{"formula": "Cd2Sn2AsP3", "sg": "C2", "xc": "r2SCAN+rVV10", "unsigned quadrupole coupling constant (QCC) of As [MHz]": 119, "highest As NQR frequency [MHz]": 64.0}
{"formula": "LiCaSnN", "sg": "I4mm", "xc": "DFT-r2SCAN", "unsigned quadrupole coupling constant (QCC) of N [MHz]": 2.78, "highest N NQR frequency [MHz]": 2.08}
{"formula": "La2NiZrS5", "sg": "Cmc21", "xc": "DFT-r2SCAN", "unsigned quadrupole coupling constant (QCC) of Zr [MHz]": 25.9, "highest Zr NQR frequency [MHz]": 7.01}
{"formula": "MnPd6Au12", "sg": "R-3", "xc": "DFT-r2SCAN", "unsigned quadrupole coupling constant (QCC) of Pd [MHz]": 43.0, "highest Pd NQR frequency [MHz]": 12.6}
{"formula": "K2UZr2Te6", "sg": "C2/m", "xc": "r2SCAN+rVV10", "unsigned quadrupole coupling constant (QCC) of Zr [MHz]": 11.0, "highest Zr NQR frequency [MHz]": 3.30}
{"formula": "C8H4CuN2O4", "sg": "Pnma", "xc": "r2SCAN+rVV10", "unsigned quadrupole coupling constant (QCC) of N [MHz]": 3.31, "highest N NQR frequency [MHz]": 2.82}
{"formula": "Rb2MgZr2Te6", "sg": "C2/m", "xc": "r2SCAN+rVV10", "unsigned quadrupole coupling constant (QCC) of Mg [MHz]": 1.58, "highest Mg NQR frequency [MHz]": 0.469, "electric field gradient (EFG) V_zz at zirconium nuclei [×10²¹ V/m²]": -1.80, "η of the EFG at Zr": 0.17, "unsigned quadrupole coupling constant (QCC) of Zr [MHz]": 7.66, "highest Zr NQR frequency [MHz]": 2.29}
{"formula": "MgVPt2", "sg": "P4/mmm", "xc": "DFT-r2SCAN", "unsigned quadrupole coupling constant (QCC) of V [MHz]": 4.43, "highest V NQR frequency [MHz]": 0.947}
{"formula": "La6HfO12", "sg": "R-3", "xc": "DFT-r2SCAN", "unsigned quadrupole coupling constant (QCC) of Hf [MHz]": 2167, "highest Hf NQR frequency [MHz]": 464}
{"formula": "Na3Np3ZrS8", "sg": "R-3m", "xc": "DFT-r2SCAN", "unsigned quadrupole coupling constant (QCC) of Zr [MHz]": 2.50, "highest Zr NQR frequency [MHz]": 0.749}
{"formula": "TmRu3B2", "sg": "P6/mmm", "xc": "DFT-r2SCAN", "unsigned quadrupole coupling constant (QCC) of B [MHz]": 0.178, "highest B NQR frequency [MHz]": 0.089}
{"formula": "ZnGaPS", "sg": "R3m", "xc": "DFT-r2SCAN", "unsigned quadrupole coupling constant (QCC) of Ga [MHz]": 26.8, "highest Ga NQR frequency [MHz]": 13.4, "electric field gradient (EFG) V_zz at phosphorus nuclei [×10²¹ V/m²]": -2.09, "η of the EFG at P": 0.00, "electric field gradient (EFG) V_zz at sulfur nuclei [×10²¹ V/m²]": 2.88, "η of the EFG at S": 0.00}
{"formula": "LuMo2O7F", "sg": "P2/c", "xc": "DFT-r2SCAN", "unsigned quadrupole coupling constant (QCC) of Mo [MHz]": 5.97, "highest Mo NQR frequency [MHz]": 1.61, "electric field gradient (EFG) V_zz at fluorine nuclei [×10²¹ V/m²]": 4.06, "η of the EFG at F": 0.03}
{"formula": "ScTiAg4", "sg": "P4/mmm", "xc": "DFT-r2SCAN", "unsigned quadrupole coupling constant (QCC) of Ti [MHz]": 12.7, "highest Ti NQR frequency [MHz]": 2.72}
{"formula": "Sr3Ni2O6", "sg": "R-3c", "xc": "r2SCAN+U", "unsigned quadrupole coupling constant (QCC) of O [MHz]": 6.38, "highest O NQR frequency [MHz]": 1.83}
{"formula": "MgGeSiO5", "sg": "C2/c", "xc": "DFT-r2SCAN", "unsigned quadrupole coupling constant (QCC) of Ge [MHz]": 49.4, "highest Ge NQR frequency [MHz]": 7.99, "electric field gradient (EFG) V_zz at silicon nuclei [×10²¹ V/m²]": 1.44, "η of the EFG at Si": 0.36}
{"formula": "Sr5Sb3Br", "sg": "P63/mcm", "xc": "r2SCAN+rVV10", "unsigned quadrupole coupling constant (QCC) of Br [MHz]": 13.1, "highest Br NQR frequency [MHz]": 6.53}
{"formula": "SrCaRhCu", "sg": "Amm2", "xc": "DFT-r2SCAN", "unsigned quadrupole coupling constant (QCC) of Ca [MHz]": 2.06, "highest Ca NQR frequency [MHz]": 0.414, "electric field gradient (EFG) V_zz at rhodium nuclei [×10²¹ V/m²]": 2.00, "η of the EFG at Rh": 0.50, "electric field gradient (EFG) V_zz at copper nuclei [×10²¹ V/m²]": 4.26, "η of the EFG at Cu": 0.91}
{"formula": "ScCuSi", "sg": "P63mc", "xc": "DFT-r2SCAN", "unsigned quadrupole coupling constant (QCC) of Cu [MHz]": 4.95, "highest Cu NQR frequency [MHz]": 2.48, "electric field gradient (EFG) V_zz at silicon nuclei [×10²¹ V/m²]": 2.36, "η of the EFG at Si": 0.00}
{"formula": "BaZn9Al4", "sg": "I4/mcm", "xc": "DFT-r2SCAN", "unsigned quadrupole coupling constant (QCC) of Al [MHz]": 1.79, "highest Al NQR frequency [MHz]": 0.532}
{"formula": "Ca2CoPtO6", "sg": "P-1", "xc": "r2SCAN+U", "unsigned quadrupole coupling constant (QCC) of Co [MHz]": 157, "highest Co NQR frequency [MHz]": 33.6}
{"formula": "Co6Ge2B", "sg": "Amm2", "xc": "DFT-r2SCAN", "unsigned quadrupole coupling constant (QCC) of B [MHz]": 0.239, "highest B NQR frequency [MHz]": 0.128}
{"formula": "CeNi2Ge2", "sg": "I4/mmm", "xc": "DFT-r2SCAN", "unsigned quadrupole coupling constant (QCC) of Ge [MHz]": 40.1, "highest Ge NQR frequency [MHz]": 6.68}
{"formula": "TaFe9Al2", "sg": "P4/mmm", "xc": "DFT-r2SCAN", "unsigned quadrupole coupling constant (QCC) of Al [MHz]": 0.415, "highest Al NQR frequency [MHz]": 0.125}